DFT results

Task: estimate the RPBE result for ordered GaP₀.₅As₀.₅ (P4̄m2) (with the lattice vectors of In₂PAs).
Answer: lowest ω_opt(Γ) (< 0 if imaginary) 83.18 cm^-1

Q: What does rigid-ion Morse (force field) give for cubic SrTiO₃ (Pm3̄m) (biaxially strained by +1.6% in the (110) plane)?
A: The lowest ω_opt(Γ) (< 0 if imaginary) is 151.6 cm^-1.

Task: estimate the PET-OMat-S (machine-learned potential) result for PtNi₃GeSi₃ (Pm).
Answer: lowest ω_opt(Γ) (< 0 if imaginary) 100.6 cm^-1

Q: What does DFT (PBE) give for TiSi (titanium silicide) (Cmmm) (biaxially strained by +0.75% in the (001) plane)?
A: The lowest ω_opt(Γ) (< 0 if imaginary) is 126.2 cm^-1.

Q: What does MACE-MPA-0 (machine-learned potential) give for Sr3CaPtO6 (R-3c)?
A: The lowest ω_opt(Γ) (< 0 if imaginary) is 97.18 cm^-1.

Task: estimate the DFT (PBEsol) result for TaSnS2 (P63/mmc).
Answer: lowest ω_opt(Γ) (< 0 if imaginary) 15.59 cm^-1

Task: estimate the MEAM (force field) result for MnFe intermetallic (P4/mmm) (+0.8% strain applied along the [001] axis).
Answer: lowest ω_opt(Γ) (< 0 if imaginary) 133.9 cm^-1

Task: estimate the PET-OMat-S (machine-learned potential) result for CoCrO₃ (cobalt chromium oxide) (R32).
Answer: lowest ω_opt(Γ) (< 0 if imaginary) 243.8 cm^-1

Task: estimate the DFT (PBE) result for Al₃SbAs₂ (P3m1) (-4.5% biaxial strain parallel to (0001), zero out-of-plane strain).
Answer: lowest ω_opt(Γ) (< 0 if imaginary) 45.64 cm^-1

Q: What does PET-MAD-S 1.6 (machine-learned potential) give for Ga₂AlAs₂Sb (P3m1)?
A: The lowest ω_opt(Γ) (< 0 if imaginary) is 52.29 cm^-1.

Q: What does DFT (PBE) give for Mg2CdZnO4 (P3m1) (+2.4% biaxial strain in the (11-20) plane)?
A: The lowest ω_opt(Γ) (< 0 if imaginary) is 53.06 cm^-1.

Q: What does DFT (PBEsol) give for ordered Ca₀.₅Sr₀.₅TiO₃ (Amm2)?
A: The lowest ω_opt(Γ) (< 0 if imaginary) is -40.19 cm^-1.

Q: What does SevenNet-0 (machine-learned potential) give for Hf2CuAl (P3m1)?
A: The lowest ω_opt(Γ) (< 0 if imaginary) is 52.19 cm^-1.

Task: estimate the DFT-LDA result for ordered GeS₀.₅Se₀.₅ (Amm2).
Answer: lowest ω_opt(Γ) (< 0 if imaginary) -112.3 cm^-1

Task: estimate the PET-OMAD-S (machine-learned potential) result for Hf₂NbMoSi₄ (hafnium niobium molybdenum silicide) (Pmmm).
Answer: lowest ω_opt(Γ) (< 0 if imaginary) -100.2 cm^-1

Task: estimate the PBE+D3(BJ) result for TiPtS₂Se₂ (P2/m).
Answer: lowest ω_opt(Γ) (< 0 if imaginary) -205.3 cm^-1